Crystal  Space group  System  Method  Result
orthorhombic Y$_7$C$_2$Sb$_3$  Cmmm, orthorhombic  121Sb Mössbauer spectrum  r2SCAN  average isomer shift relative to InSb 1.44 mm/s
tetragonal magnesium hafnium nitride (MgHfN$_2$)  I4$_1$/amd, tetragonal  -  r2SCAN  average volume of magnesium atoms by Bader partitioning 4.8 Å3; average volume of hafnium atoms by Bader partitioning 10.2 Å3; average volume of nitrogen atoms by Bader partitioning 14.8 Å3